First-principles data

Within PET-OMAD-S (machine-learned potential), Hg2Al5In3Sb8Te2 [Pm] is found to have an aggregate shear-wave velocity V$_{S}$ of 1.968 km/s and an elastic-constant Debye temperature T$_{D}$ of 206.6 K.
Within PET-OMat-S (machine-learned potential), rhombohedral Cu6 Mn3 Ni6 Sc1 [#146] is found to have an aggregate shear-wave velocity V$_{S}$ of 2.148 km/s and an elastic-constant Debye temperature T$_{D}$ of 310.8 K.
Within PET-OMat-S+D3(BJ) (machine-learned potential), monoclinic Ag1 Cu2 Li3 P2 S8 [#5] is found to have an aggregate shear-wave velocity V$_{S}$ of 2.442 km/s and an elastic-constant Debye temperature T$_{D}$ of 309.9 K.
Within SG4, tetragonal As1 Bi1 Ga4 P2 [#111] is found to have an aggregate shear-wave velocity V$_{S}$ of 2.542 km/s and an elastic-constant Debye temperature T$_{D}$ of 295.4 K.